Simulation summary

We ran SevenNet-0 (machine-learned potential) on rhenium triboride (ReB3) (R-3m) (remark: doubtful: it relaxed to a cell whose proportions differ from the given one's by over 8%) and found that its VRH shear modulus G is 99.75 GPa, its Young's modulus E in the Hill approximation is 278.7 GPa, its C11 is 493.0 GPa, its C12 is 359.1 GPa, its C13 is 424.6 GPa and its C33 is 891.9 GPa. We ran GGA-PBEsol on AgNa5As2 (R-3m) and found that its hole effective mass (harmonic mean over directions) is 0.449 m_e, its VRH shear modulus G is 10.86 GPa, its Young's modulus E in the Hill approximation is 28.79 GPa, its C11 is 48.31 GPa and its C12 is 25.16 GPa. When Zr2FeN (P63/mmc) is calculated with GGA-PBEsol (remark: without LO-TO splitting), the maximum zone-center phonon frequency (no LO-TO splitting) is 500 cm^-1. We ran r²SCAN on VZr4C4 (I4/m) and found that its volume is 13.6 Å³ per atom. We ran DFT-LDA on CH3GeNO (Pnma) (at 2 GPa) and found that its hole effective mass (harmonic mean over directions) is 2.395 m_e. We ran GGA-PBEsol on Ru3Si2B2 (Cmmm) (remark: without LO-TO splitting) and found that its maximum zone-center phonon frequency (no LO-TO splitting) is 1000 cm^-1. When Zn2MnSrBaAs2O2 (I4mm) is calculated with PBEsol+DMFT, the computed electronic band gap is 0.73 eV. We ran HSE on Pb3Te2Br2 (C2/m) (-1.5% biaxial strain in the (001) plane) and found that its computed smallest valence-to-conduction band gap at the same k-point is 1.664 eV and its median optical transition energy is 3.545 eV. We ran r²SCAN on ordered Ba0.5Sr0.5Tl2Se2 (P2/m) and found that its effective mass of electrons is 0.45 m_e. When ordered TaSe0.25S2.75 (Pm) (-2% biaxial strain parallel to (010)) is calculated with rev-vdW-DF2, the volume is 18.2 Å³ per atom. We ran DD-r2SCANH on C10H6Cl2N2S2 (P-1) (at 1 GPa) and found that its computed electronic band gap is 4.48 eV. When ordered In0.875Al0.125N (Amm2) is calculated with GGA-PBEsol, the computed electronic band gap is 0.00 eV. When Pb2S3 (C2/c) is calculated with r²SCAN (remark: doubtful: it includes the strain energy of another functional's geometry), the E_form is -0.46 eV atom⁻¹. We ran r²SCAN on Al5Zn3Sr2 (P-4m2) (+1.5% biaxial strain parallel to (110)) and found that its volume is 21.4 Å³ per atom. When Nb5Mo3 (P4/mmm) (-2.4% uniaxial strain along [001]) is calculated with GGA-PBEsol, the computed electronic band gap is 0.00 eV. We ran HSE12s on ordered Cd0.5Zn0.5 (Pm-3m) (remark: doubtful) and found that its average electron speed at the Fermi level is 16.63 10⁵ m/s.